Computed values

hexagonal Mo2WNbSe8 (P-6m2), Bi_Se (site 4 of 4), site fraction 1/24; rev-vdW-DF2; density of states within about 0.4 eV of the Fermi level: 0.387 states/eV per atom
trigonal PtSSe (P3m1), P_Se (site 3 of 4), site fraction 1/12; PBEsol (remark: doubtful: the average over energy may be far from the value at the Fermi level itself, and can even change the other way); density of states within about 0.4 eV of the Fermi level: 0.212 states/eV per atom
monoclinic Zr4HfC2N3 (Cm), v_Zr[0] (site 3 of 4), supercell of 30 atoms; r2SCAN; density of states within about 0.4 eV of the Fermi level: 0.203 states/eV per atom
Heusler InAu2Lu, Lu_Au[0], supercell of 32 atoms; PBE; density of states within about 0.4 eV of the Fermi level: 0.390 states/eV per atom
trigonal Ga3PAsSb (P3m1); LDA; density of states within about 0.4 eV of the Fermi level: 0.051 states/eV per atom
MgSnAs2 (R3m), In substituting for Mg, 1 in 7; LAK (remark: doubtful); density of states within about 0.4 eV of the Fermi level: 0.117 states/eV per atom
monoclinic ordered W0.5Mo0.5Se0.75Te1.25 (Pm), Sb_Te (site 3 of 5), doped with 20% antimony; PBE+D3(BJ); density of states within about 0.4 eV of the Fermi level: 0.390 states/eV per atom
orthorhombic Pt4YLaSi4 (Cmmm); PBEsol; density of states within about 0.4 eV of the Fermi level: 0.366 states/eV per atom